When H$_3$PO$_4$-induced splitting of Si(OH)$_3$-OSiH$_3$ (SiO$_2$ model cluster) at its Si–O bond under aqueous conditions (explicit solvation by 4 further H2O, 1 mol dm⁻³ etchant, associative mechanism as an alternative to the lowest route found) is calculated with PBE0-D3(BJ)/SMD//B3LYP-D4 (remark: this method missed its lab check), the ΔG‡(25 °C, largest rise from reactants or any earlier minimum) is 75.6 kJ/mol.

When the aqueous cleavage of the Ti-N bond of Ti(OH)3-NHTi(OH)3 (a cluster model of the oxidised surface of a nitride of Ti) by two HF (3 further explicit waters, etchant at 1 mol/L, its parts already together, a path on which the metal first binds the new group) is calculated with ωB97M-V/C-PCM//B3LYP-D4 (remark: this method missed its lab check; the metal has fewer neighbors than in many solids, so may react far more easily than its film; the metal may hold too few waters; ωB97M-V's barriers on metals are below measured ones; forms with a further bridge, which can be much lower, were left out), the ΔG‡(25 °C, largest rise from reactants or any earlier minimum) is 26.8 kJ/mol and the log10 of the reaction rate per bond in 1/s from the Eyring equation at 25 °C with the preassociated etchant complex at 1 M is 8.1.

When the O–O-preserving pathway for Ti–N cleavage by H$_2$O$_2$(aq) in a Ti(OH)$_3$-NHTi(OH)$_3$ cluster representing the oxidized surface of titanium nitride (with 3 extra explicit water molecules and 1 M etchant, route where the new group first attaches to the metal) is calculated with ωB97M-V/SMD//B3LYP-D4 (remark: this method missed its lab check; the metal has fewer neighbors than in many solids, so may react far more easily than its film; the metal may hold too few waters; ωB97M-V's barriers on metals are below measured ones; forms with a further bridge, which can be much lower, were left out), the ΔG‡(25 °C, largest rise from reactants or any earlier minimum) is 31.6 kJ/mol and the log10 of the pseudo-first-order Eyring rate constant per bond in s⁻¹ at 25 °C and 1 mol/L etchant is 7.2.

We ran r2SCAN-D4/SMD//B3LYP-D4 on H$_2$SO$_4$-induced splitting of In(OH)$_2$(H$_2$O)-OIn(OH)$_2$(H$_2$O) (In$_2$O$_3$ model cluster) at its In–O bond under aqueous conditions (3 additional explicit water molecules, 1 M pre-associated etchant, alternative to the lowest pathway found, incoming group binds to the metal first) (remark: this method missed its lab check; the metal has fewer neighbors than in many solids, so may react far more easily than its film; the metal may hold too few waters; ωB97M-V's barriers on metals are below measured ones; forms with a further bridge, which can be much lower, were left out) and found that its ΔG‡(25 °C, largest rise from reactants or any earlier minimum) is 54.4 kJ/mol.

We ran PBE0-D3(BJ)/SMD//B3LYP-D4 on the aqueous cleavage of the Si-N bond of Si(NHSiH3)2F-NHSiH3 (a cluster model of silicon nitride) by acetic acid (3 further explicit waters, etchant at 1 mol/L, an alternative to the lowest path found, associative path) (remark: this method missed its lab check; ωB97M-V's Si-N barriers are far below those from measured etch rates) and found that its ΔG‡(25 °C, largest rise from reactants or any earlier minimum) is 56.8 kJ/mol.

We ran LC-ωPBE-D3(BJ)/SMD//B3LYP-D4 on aqueous Si-N bond cleavage of SiF$_2$-NH in the SiF$_2$NH(SiH$_2$NH) ring (silicon nitride cluster model) by HF with H$_3$O⁺ (3 additional explicit water molecules, 1 M preassociated etchant, alternative associative pathway, not the lowest path found) (remark: this method missed its lab check; a structure keeps a stray imaginary mode; ωB97M-V's Si-N barriers are far below those from measured etch rates) and found that its ΔG‡(25 °C, largest rise from reactants or any earlier minimum) is 36.1 kJ/mol.

When the aqueous oxidation of the Si-Si bond of SiH(SiH$_3$)F-SiH$_3$ (a silicon cluster model) by H$_2$O$_2$ with F⁻ (stepwise oxidation by 1 molar preassociated etchant with 3 added explicit waters) is calculated with LC-ωPBE-D3(BJ)/SMD//B3LYP-D4 (remark: this method missed its lab check), the Gibbs free energy barrier at 25 °C (largest rise from the reactants or any preceding minimum, including off-path minima) is 68.0 kJ/mol and the log10 of the reaction rate per bond in 1/s from the Eyring equation at 25 °C with the preassociated etchant complex at 1 M is 0.9.

We ran r2SCAN-D4/SMD//B3LYP-D4 on the aqueous cleavage of the Ge-O bond of GeH(SiH3)2-OH (a cluster model of SiGe) by HCl (3 further explicit waters, etchant at 1 mol/L, its parts already together, associative path) (remark: this method missed its lab check) and found that its ΔG‡(25 °C, largest rise from reactants or any earlier minimum) is 17.6 kJ/mol and its log10 of the reaction rate per bond in 1/s from the Eyring equation at 25 °C with the preassociated etchant complex at 1 M is 9.7.

We ran ωB97M-V/C-PCM//B3LYP-D4 on Si cluster model Si(OH)$_3$-SiF$_3$ undergoing Si-Si oxidation by aqueous peroxyacetic acid (3 additional explicit water molecules, 1 M etchant, stepwise oxidation) (remark: this method missed its lab check) and found that its ΔG‡(25 °C, largest rise from reactants or any earlier minimum) is 40.5 kJ/mol and its log10 of the pseudo-first-order Eyring rate constant per bond in s⁻¹ at 25 °C and 1 mol/L etchant is 5.7.

When the aqueous oxidation of the Ge-Si bond of GeH(SiH3)(OH)-SiH3 (a cluster model of SiGe) by ClO⁻ (3 further explicit waters, etchant at 1 mol/L, an alternative to the lowest path found, one-step oxidation) is calculated with PBE0-D3(BJ)/SMD//B3LYP-D4 (remark: this method missed its lab check; only the oxidant's O transfer was searched, and its Cl transfer may be much faster; ωB97M-V's barriers for Ge and SiGe are far above those from measured etch rates), the ΔG‡(25 °C, largest rise from reactants or any earlier minimum) is 45.3 kJ/mol.

When Si–Si oxidation by HO$_2$⁻(aq) in silicon modeled as the SiF$_3$-SiH$_2$SiH$_3$ cluster (3 additional explicit water molecules, 1 M etchant, stepwise oxidation) is calculated with ωB97M-V/SMD//B3LYP-D4 (remark: this method missed its lab check; another path, with a much lower barrier, may be taken instead), the ΔG‡(25 °C, largest rise from reactants or any earlier minimum) is 64.8 kJ/mol and the log10 of the pseudo-first-order Eyring rate constant per bond in s⁻¹ at 25 °C and 1 mol/L etchant is 1.4.

When the wet chemical oxidation of the Si-Si bond of Si(SiH$_3$)(OH)$_2$-SiH$_3$ (Si cluster model) with aqueous H$_2$O$_2$ (4 additional explicit water molecules, 1 M etchant, stepwise oxidation) is calculated with ωB97M-V/C-PCM//B3LYP-D4 (remark: this method missed its lab check), the ΔG‡(25 °C, largest rise from reactants or any earlier minimum) is 94.7 kJ/mol and the log10 of the pseudo-first-order Eyring rate constant per bond in s⁻¹ at 25 °C and 1 mol/L etchant is -3.8.

When the oxidation of the Ga–As bond in the GaAs cluster model Ga(OH)$_2$(H$_2$O)-AsH$_2$ by HO$_2$⁻ in water (3 additional explicit water molecules, 1 M etchant, stepwise oxidation) is calculated with r2SCAN-D4/SMD//B3LYP-D4 (remark: this method missed its lab check; the metal has fewer neighbors than in many solids, so may react far more easily than its film; the metal may hold too few waters; ωB97M-V's barriers on metals are below measured ones), the Gibbs free energy barrier at 25 °C (largest rise from the reactants or any preceding minimum, including off-path minima) is 56.6 kJ/mol and the log10 of the pseudo-first-order Eyring rate constant per bond in s⁻¹ at 25 °C and 1 mol/L etchant is 2.9.

We ran ωB97M-V/C-PCM//B3LYP-D4 on the wet-etch reaction in which liquid water breaks the Ge-Ge bond of germanium modeled as a Ge(OH)$_2$F-GeH$_3$ cluster (alt. to lowest path found, direct mechanism with no adduct intermediate, pure H₂O, 3 additional explicit H₂O) (remark: this method missed its lab check; a structure keeps a stray imaginary mode; ωB97M-V's barriers for Ge and SiGe are far above those from measured etch rates) and found that its ΔG‡(25 °C, largest rise from reactants or any earlier minimum) is 169.9 kJ/mol.

When aqueous-phase rupture of the Si-H bond of the Si model Si(SiH$_3$)$_2$(OH)-H by OH⁻ accompanied by N(CH$_3$)$_4$⁺ (1 M pre-complexed etchant, +3 explicit H2O, associative route) is calculated with r2SCAN-D4/SMD//B3LYP-D4 (remark: this method missed its lab check; rough, as its top isn't a saddle), the ΔG‡(25 °C, largest rise from reactants or any earlier minimum) is 61.1 kJ/mol and the log10 of the reaction rate per bond in 1/s from the Eyring equation at 25 °C with the preassociated etchant complex at 1 M is 2.1.

We ran r2SCAN-D4/SMD//B3LYP-D4 on the aqueous oxidation of the Ge-Si bond of GeH2-Si on an edge of a ten-atom cage cut from silicon and capped with H, as on a (100) face, with Si elsewhere (a cluster model of SiGe) by peracetic acid (3 additional explicit water molecules, 1 M etchant, stepwise oxidation) (remark: this method missed its lab check; ωB97M-V's barriers for Ge and SiGe are far above those from measured etch rates) and found that its ΔG‡(25 °C, largest rise from reactants or any earlier minimum) is 91.8 kJ/mol and its log10 of the pseudo-first-order Eyring rate constant per bond in s⁻¹ at 25 °C and 1 mol/L etchant is -3.3.

We ran ωB97M-V/SMD//B3LYP-D4 on water attack on Ge(OH)$_3$-OH with Ge–O bond rupture under aqueous conditions (associative mechanism, in pure water, 3 extra water molecules treated explicitly) (remark: this method missed its lab check) and found that its ΔG‡(25 °C, largest rise from reactants or any earlier minimum) is 61.6 kJ/mol and its log10 of the per-bond transition state theory rate in s⁻¹ at 25 °C in pure H2O is 2.0.

We ran ωB97M-V/SMD//B3LYP-D4 on the aqueous cleavage of the In-O bond of In(OH)2(H2O)-OZn(OH)(H2O)2 (a cluster model of an oxide of In, Ga, Zn or Sn, such as IGZO or ITO) by water (microsolvated by 3 additional waters, hydrolysis in pure water) (remark: this method missed its lab check; the metal has fewer neighbors than in many solids, so may react far more easily than its film; the metal may hold too few waters; ωB97M-V's barriers on metals are below measured ones; forms with a further bridge, which can be much lower, were left out) and found that its ΔG‡(25 °C, largest rise from reactants or any earlier minimum) is 31.5 kJ/mol and its log10 of the per-bond transition state theory rate in s⁻¹ at 25 °C in pure H2O is 7.3.

When Si–Si oxidation by HO$_2$⁻(aq) in silicon modeled as the SiH$_2$(SiH$_3$)-SiH$_3$ cluster (explicit solvation by 2 extra H2O, etchant conc. 1 M, nonconcerted oxidation, alternate mechanism to the lowest found) is calculated with DLPNO-CCSD(T)/CBS//B3LYP-D4 plus ωB97M-V/SMD solvation (remark: this method missed its lab check), the ΔG‡(25 °C, largest rise from reactants or any earlier minimum) is 50.8 kJ/mol.

We ran LC-ωPBE-D3(BJ)/SMD//B3LYP-D4 on wet-etch cleavage of the Si–Sb linkage in Si(OH)$_3$–SbH$_2$ by HF$_2$⁻ in aqueous solution, a cluster model for antimony-doped silicon (associative pathway, 3 additional explicit waters, etchant concentration 1 mol/L) (remark: this method missed its lab check) and found that its ΔG‡(25 °C, largest rise from reactants or any earlier minimum) is 57.6 kJ/mol and its log10 of the pseudo-first-order Eyring rate constant per bond in s⁻¹ at 25 °C and 1 mol/L etchant is 2.7.

When Si–Si hydrolysis of Si(SiH$_3$)$_2$F-SiH$_3$ (silicon cluster model, aqueous, H$_3$PO$_4$-assisted) (explicit solvation by 3 further H2O, 1 mol dm⁻³ etchant, associative mechanism as an alternative to the lowest route found) is calculated with LC-ωPBE-D3(BJ)/SMD//B3LYP-D4 (remark: this method missed its lab check), the ΔG‡(25 °C, largest rise from reactants or any earlier minimum) is 129.0 kJ/mol.

We ran r2SCAN-D4/SMD//B3LYP-D4 on the silicon nitride wet-etch step in which H2O cleaves the Si-N bond of the model cluster Si(NH$_2$)$_2$(OH)-NH$_2$ in aqueous solution (3 further explicit waters, in pure water, a second alternative to the lowest path found, associative path) (remark: this method missed its lab check; ωB97M-V's Si-N barriers are far below those from measured etch rates) and found that its ΔG‡(25 °C, largest rise from reactants or any earlier minimum) is 48.8 kJ/mol.

We ran r2SCAN-D4/SMD//B3LYP-D4 on the aqueous cleavage of the Si-O bond of Si(SiH3)3-OH (a cluster model of silicon) by acid hydrolysis with H3O⁺ (3 additional explicit water molecules, 1 M etchant, direct pathway without an adduct, not the lowest path found) (remark: this method missed its lab check; probably too high, as the hydronium must stay beside the bond) and found that its ΔG‡(25 °C, largest rise from reactants or any earlier minimum) is 87.0 kJ/mol.

We ran PBE0-D3(BJ)/SMD//B3LYP-D4 on the aqueous cleavage of the B-O bond of B(OH)F-OSi(OH)3 (a cluster model of borosilicate glass) by OH⁻ with N(CH3)4⁺ (3 further explicit waters, etchant at 1 mol/L, its parts already together, associative path) (remark: this method missed its lab check) and found that its ΔG‡(25 °C, largest rise from reactants or any earlier minimum) is 59.6 kJ/mol and its log10 of the reaction rate per bond in 1/s from the Eyring equation at 25 °C with the preassociated etchant complex at 1 M is 2.4.